DFT results

We ran HSE06 on polar orthorhombic (Pca21) HfO<sub>2</sub> with Ca on 6.25% of the cation sites and W on 6.25% of the cation sites (no applied stress, random alloy modelled by one Hf<sub>28</sub>Ca<sub>2</sub>W<sub>2</sub>O<sub>64</sub> SQS, single-domain, axis convention: 1 the longest axis, 3 parallel to P on the fluorite-referenced branch) (remark: not checked against measurements) and found that its second-order elastic constant C44 is 90 GPa, its second-order elastic constant C55 is 78 GPa and its second-order elastic constant C66 is 119 GPa.
We ran r2SCAN on polar orthorhombic (Pca21) HfO2 with Sc on 12.5% of the cation sites and Mo on 6.25% of the cation sites (stress-free, one quasi-random Hf26Sc4Mo2O64 cell, single domain, axis 1 the long one and 3 along the polarization as counted from fluorite) (remark: not checked against measurements) and found that its second-order elastic constant C44 is 87 GPa, its second-order elastic constant C55 is 72 GPa and its second-order elastic constant C66 is 115 GPa.
When polar orthorhombic (Pca21) HfO2 with Tb on 6.25% of the cation sites and compensating vacancies on 1.56% of the O sites (stress-free, one quasi-random Hf30Tb2O63 cell, single domain, axis 1 the long one and 3 along the polarization as counted from fluorite) is calculated with LDA (remark: not checked against measurements), the second-order elastic constant C44 is 90 GPa, the second-order elastic constant C55 is 88 GPa and the second-order elastic constant C66 is 127 GPa.
When polar orthorhombic (Pca21) Hf<sub>0.5</sub>Zr<sub>0.5</sub>O<sub>2</sub> with Al on 3.12% of the cation sites and H on 1.56% of the anion sites (no applied stress, random alloy modelled by one Zr<sub>16</sub>Hf<sub>15</sub>AlO<sub>63</sub>H SQS, single-domain, axis convention: 1 the longest axis, 3 parallel to P on the fluorite-referenced branch) is calculated with HSE06 (remark: not checked against measurements), the second-order elastic constant C44 is 93 GPa, the second-order elastic constant C55 is 81 GPa and the second-order elastic constant C66 is 123 GPa.
When polar orthorhombic (Pca21) ZrO2 with Zn on 6.25% of the cation sites and W on 6.25% of the cation sites (stress-free, one quasi-random Zr28Zn2W2O64 cell, single domain, axis 1 the long one and 3 along the polarization as counted from fluorite) is calculated with LDA (remark: not checked against measurements), the second-order elastic constant C44 is 78 GPa, the second-order elastic constant C55 is 82 GPa and the second-order elastic constant C66 is 106 GPa.
When orthorhombic Pca2_1 Hf<sub>0.5</sub>Zr<sub>0.5</sub>O<sub>2</sub>:Ca (3.12% of cation sites) with compensating vacancies on 1.56% and additional uncompensated vacancies on 1.56% of the O sites (no applied stress, random alloy modelled by one Zr<sub>16</sub>Hf<sub>15</sub>CaO<sub>62</sub> SQS, single-domain, axis convention: 1 the longest axis, 3 parallel to P on the fluorite-referenced branch) is calculated with r2SCAN (remark: not checked against measurements), the second-order elastic constant C44 is 82 GPa, the second-order elastic constant C55 is 77 GPa and the second-order elastic constant C66 is 115 GPa.
We ran r2SCAN on polar orthorhombic (Pca21) HfO<sub>2</sub> with Y on 6.25% of the cation sites and P on 6.25% of the cation sites (no applied stress, random alloy modelled by one Hf<sub>28</sub>Y<sub>2</sub>P<sub>2</sub>O<sub>64</sub> SQS, single-domain, axis convention: 1 the longest axis, 3 parallel to P on the fluorite-referenced branch) (remark: not checked against measurements) and found that its second-order elastic constant C44 is 58 GPa, its second-order elastic constant C55 is 43 GPa and its second-order elastic constant C66 is 78 GPa.
We ran PBEsol on HfO<sub>2</sub> (polar orthorhombic Pca2₁) doped with Y on 12.5% of the cation sublattice and charge-balanced by vacancies on 3.12% of O sites (ε<sub>biax</sub> = +2%, (001) film, one Hf<sub>28</sub>Y<sub>4</sub>O<sub>62</sub> SQS, monodomain, axes: 1 long, 3 along P (P = 0 in fluorite)) (remark: not checked against measurements) and found that its second-order elastic constant C44 is 72 GPa, its second-order elastic constant C55 is 48 GPa and its second-order elastic constant C66 is 87 GPa.
When Hf<sub>0.25</sub>Zr<sub>0.75</sub>O<sub>2</sub> (polar orthorhombic Pca2₁) doped with Gd on 6.25% of the cation sublattice and charge-balanced by vacancies on 1.56% of O sites (no applied stress, random alloy modelled by one Zr<sub>23</sub>Hf<sub>7</sub>Gd<sub>2</sub>O<sub>63</sub> SQS, single-domain, axis convention: 1 the longest axis, 3 parallel to P on the fluorite-referenced branch) is calculated with r²SCAN+rVV10 (remark: not checked against measurements), the second-order elastic constant C44 is 84 GPa, the second-order elastic constant C55 is 79 GPa and the second-order elastic constant C66 is 114 GPa.
We ran r²SCAN+rVV10 on HfO<sub>2</sub> (polar orthorhombic Pca2₁) doped with Lu on 6.25% of the cation sublattice and charge-balanced by vacancies on 1.56% of O sites (ε<sub>biax</sub> = +2%, (001) film, one Hf<sub>30</sub>Lu<sub>2</sub>O<sub>63</sub> SQS, monodomain, axes: 1 long, 3 along P (P = 0 in fluorite)) (remark: not checked against measurements) and found that its second-order elastic constant C44 is 87 GPa, its second-order elastic constant C55 is 70 GPa and its second-order elastic constant C66 is 106 GPa.
When polar orthorhombic (Pca21) ZrO<sub>2</sub> with Sc on 6.25% of the cation sites and H on 3.12% of the anion sites (no applied stress, random alloy modelled by one Zr<sub>30</sub>Sc<sub>2</sub>O<sub>62</sub>H<sub>2</sub> SQS, single-domain, axis convention: 1 the longest axis, 3 parallel to P on the fluorite-referenced branch) is calculated with LDA (remark: not checked against measurements), the second-order elastic constant C44 is 82 GPa, the second-order elastic constant C55 is 90 GPa and the second-order elastic constant C66 is 123 GPa.
We ran r2SCAN on polar orthorhombic HfO<sub>2</sub> (Pca2₁) with N on 3.12% of anion sites, charge-compensated by vacancies on 1.56% of O sites ((001) layer strained 0% along both in-plane axes, Hf<sub>32</sub>O<sub>61</sub>N<sub>2</sub> cell, single ferroelectric domain, long axis labeled 1, polarized along axis 3 relative to the fluorite structure) (remark: not checked against measurements) and found that its second-order elastic constant C44 is 92 GPa, its second-order elastic constant C55 is 89 GPa and its second-order elastic constant C66 is 127 GPa.
We ran r2SCAN on polar orthorhombic (Pca21) ZrO<sub>2</sub> with La on 12.5% of the cation sites and W on 6.25% of the cation sites (no applied stress, random alloy modelled by one Zr<sub>26</sub>La<sub>4</sub>W<sub>2</sub>O<sub>64</sub> SQS, single-domain, axis convention: 1 the longest axis, 3 parallel to P on the fluorite-referenced branch) (remark: not checked against measurements) and found that its second-order elastic constant C44 is 66 GPa, its second-order elastic constant C55 is 51 GPa and its second-order elastic constant C66 is 84 GPa.
When ZrO<sub>2</sub> (polar orthorhombic Pca2₁) doped with Ho on 12.5% of the cation sublattice and charge-balanced by vacancies on 3.12% of O sites (no applied stress, random alloy modelled by one Zr<sub>28</sub>Ho<sub>4</sub>O<sub>62</sub> SQS, single-domain, axis convention: 1 the longest axis, 3 parallel to P on the fluorite-referenced branch) is calculated with PBEsol (remark: not checked against measurements; a more distorted form of the stress-free polar phase is lower), the second-order elastic constant C44 is 67 GPa, the second-order elastic constant C55 is 66 GPa and the second-order elastic constant C66 is 95 GPa.
We ran r2SCAN on orthorhombic Pca2_1 ZrO<sub>2</sub>:Sr (3.12% of cation sites) with compensating vacancies on 1.56% and additional uncompensated vacancies on 1.56% of the O sites (no applied stress, random alloy modelled by one Zr<sub>31</sub>SrO<sub>62</sub> SQS, single-domain, axis convention: 1 the longest axis, 3 parallel to P on the fluorite-referenced branch) (remark: not checked against measurements) and found that its second-order elastic constant C44 is 81 GPa, its second-order elastic constant C55 is 75 GPa and its second-order elastic constant C66 is 106 GPa.
We ran PBEsol on polar orthorhombic (Pca21) ZrO2 with Sr on 6.25% of the cation sites and Nb on 12.5% of the cation sites (stress-free, one quasi-random Zr26Nb4Sr2O64 cell, single domain, axis 1 the long one and 3 along the polarization as counted from fluorite) (remark: not checked against measurements) and found that its second-order elastic constant C44 is 70 GPa, its second-order elastic constant C55 is 65 GPa and its second-order elastic constant C66 is 97 GPa.
When Pca21 Hf<sub>0.5</sub>Zr<sub>0.5</sub>O<sub>2</sub> with Se replacing 1.56% of the anions (no applied stress, random alloy modelled by one Hf<sub>16</sub>Zr<sub>16</sub>O<sub>63</sub>Se SQS, single-domain, axis convention: 1 the longest axis, 3 parallel to P on the fluorite-referenced branch) is calculated with r2SCAN (remark: not checked against measurements), the second-order elastic constant C44 is 85 GPa, the second-order elastic constant C55 is 85 GPa and the second-order elastic constant C66 is 116 GPa.
When polar orthorhombic HfO<sub>2</sub> (Pca2₁) with C on 3.12% of anion sites, charge-compensated by vacancies on 3.12% of O sites (0 GPa, relaxed Hf<sub>32</sub>C<sub>2</sub>O<sub>60</sub> supercell, single domain, 1-axis on the long axis, 3-axis on the polarization vector as defined from cubic fluorite) is calculated with HSE06 (remark: not checked against measurements), the second-order elastic constant C44 is 91 GPa, the second-order elastic constant C55 is 84 GPa and the second-order elastic constant C66 is 123 GPa.
We ran HSE06 on polar orthorhombic (Pca21) HfO<sub>2</sub> with Gd on 12.5% of the cation sites and F on 6.25% of the anion sites (no applied stress, random alloy modelled by one Hf<sub>28</sub>Gd<sub>4</sub>O<sub>60</sub>F<sub>4</sub> SQS, single-domain, axis convention: 1 the longest axis, 3 parallel to P on the fluorite-referenced branch) (remark: not checked against measurements) and found that its second-order elastic constant C44 is 87 GPa, its second-order elastic constant C55 is 81 GPa and its second-order elastic constant C66 is 116 GPa.
We ran r²SCAN+rVV10 on polar orthorhombic (Pca21) Hf<sub>0.5</sub>Zr<sub>0.5</sub>O<sub>2</sub> with Ga on 3.12% of the cation sites and P on 3.12% of the cation sites (no applied stress, random alloy modelled by one Hf<sub>15</sub>Zr<sub>15</sub>GaPO<sub>64</sub> SQS, single-domain, axis convention: 1 the longest axis, 3 parallel to P on the fluorite-referenced branch) (remark: not checked against measurements) and found that its second-order elastic constant C44 is 82 GPa, its second-order elastic constant C55 is 75 GPa and its second-order elastic constant C66 is 110 GPa.
When O-deficient orthorhombic Pca2_1 Hf<sub>0.5</sub>Zr<sub>0.5</sub>O<sub>2</sub> with uncompensated vacancies on 3.12% of the O sites (ε<sub>biax</sub> = -2%, (001) film, one Hf<sub>16</sub>Zr<sub>16</sub>O<sub>62</sub> SQS, monodomain, axes: 1 long, 3 along P (P = 0 in fluorite)) is calculated with r2SCAN (remark: not checked against measurements), the second-order elastic constant C44 is 94 GPa, the second-order elastic constant C55 is 100 GPa and the second-order elastic constant C66 is 148 GPa.